Formula & Space group & Case & Functional & Ionization energy [eV] \\
\hline
1T-HfSe$_{2}$ & - & 2D slab, 5 layers & HSE06@PBE & 5.89 \\
CaCuP (11$\bar{2}$0) & No. 194 & 6.0 Å film & PBEsol & 4.15 \\